Computed values

Ti12BCSi4 (P-62m) | DFT-PBE | density of states within about 0.4 eV of the Fermi level: 0.618 states/eV per atom
Co3Ni2Si10 (R-3m, rhombohedral), -0.8% equibiaxial strain in (11-20) | DFT-PBE | density of states within about 0.4 eV of the Fermi level: 0.243 states/eV per atom | energy relative to the unstrained cell: 1.647 meV/atom | mean in-plane stress, positive in tension: -2.545 GPa
TaW3Mo2N6 (P3m1), +1.6% biaxial strain in the (0001) plane, other dimensions held | SCAN | density of states within about 0.4 eV of the Fermi level: 0.509 states/eV per atom
ordered NiSi0.25Ge0.75 (Pmn2_1, orthorhombic), under uniaxial strain of +3% in the [001] direction, other dimensions fixed | SCAN | density of states within about 0.4 eV of the Fermi level: 0.327 states/eV per atom